[r2SCAN] O at the (11-22)[1-100] symmetric tilt grain boundary in hcp Ru, most stable site, one solute atom per 0.95 nm²: distance from the O solute to the nearest Ru atom = 1.96 Å, Bader charge of the oxygen solute = -1.03 e, Voronoi cell volume of the O solute = 9.9 Å^3
[r²SCAN+rVV10] O impurity at the coincidence-matched Ru(0001)/bilayer-graphene heterointerface, most stable site, one solute atom per 0.82 nm², matched at 13:16 surface cells, rotated by 13.9°, graphene strained by -1% and -1% (remark: an idealized interface, with no sites tried inside the graphene): distance from the O solute to the nearest Ru atom = 1.91 Å, distance from the O solute to the nearest C atom = 2.26 Å, Bader charge of the oxygen solute = -0.93 e, Voronoi cell volume of the O solute = 10.4 Å^3